Crystal & Space group & Theory & Result \\
\hline
ReHfSr$_{2}$O$_{6}$ & No. 14 & r2SCAN meta-GGA & density 8.10 g/cm³; cohesive energy 6.38 eV/atom \\
La2AuN2F & P2/m & r2SCAN meta-GGA & density 7.33 g/cm³; cohesive energy 5.04 eV/atom; DOS at E$_{F}$ 0.05 per eV per atom \\